First-principles data

* reaction Co(CH2CHCH2)* → Co* + CH2CHCH2* on CoSi2(110): non-spin-polarized r²SCAN+rVV10//rev-vdW-DF2 (remark: the same calculation in rev-vdW-DF2 missed its lab check; these minima needn't be the lowest) forward barrier from the local minimum just before the transition state 0.467 eV, reverse barrier from the local minimum just after the transition state 0.884 eV
* bare alpha-quartz SiO2 (0001) with bridging-oxygen (siloxane) termination, reaction AlMe3 → AlMe2* + Me* (dissociative adsorption), 1.44 nm² supercell: r²SCAN+rVV10 (remark: this method missed its lab check on barriers; another bond may react more easily; may be largely strain) reverse barrier 0.04 eV
* substitutional F at the O site in low-density amorphous InGaZnO4 (ρ = 5.53 g/cm³), oxygen site, original nearest neighbors: Ga 1.87 Å, In 2.11 Å, In 2.24 Å, In 2.42 Å: r2SCAN meta-GGA (remark: a learned potential made the glass; not checked against measurements; one site in one model; includes a lasting rearrangement of the glass) Fermi level, counted upwards from the conduction band minimum, at which the ion takes two electrons and parts into a neutral O vacancy and a distant ion (charge +1) 0.69 eV
* gas-phase dissociative ionization e⁻ + VPhCl3 → VPhCl2⁺ (rearranged) + Cl + 2 e⁻: ωB97M-V//ωB97X-D3(BJ) (remark: not checked against measurements) thermochemical threshold energy at 0 K 11.32 eV